δ-strontium metasilicate, Y_Sr (site 3 of 3), 1 out of 6; r2SCAN; theoretical max. energy gap near E_F: 4.326 eV; theoretical energy gap between occupied and unoccupied states: 0.028 eV